{"formula": "Sc7O8", "sg": "Fm-3m", "xc": "r2SCAN", "volume [Å³ per atom]": 11.4}
{"formula": "Co3Ni4", "sg": "I4/mmm", "xc": "r2SCAN", "density [g/cm³]": 9.22, "energy above competing phases [meV/atom]": 19, "cohesive energy [eV/atom]": 4.69, "states at Fermi level [per eV per atom]": 0.88}
{"formula": "Cu2In2SiS6", "sg": "Cc", "xc": "HSE06", "net magnetic moment [μB per atom]": 0.00}
{"formula": "Ac2MgHfS6", "sg": "P2_1/c", "xc": "r²SCAN+rVV10", "density [g/cm³]": 6.01, "energy above competing phases [meV/atom]": -17, "cohesive energy [eV/atom]": 5.68}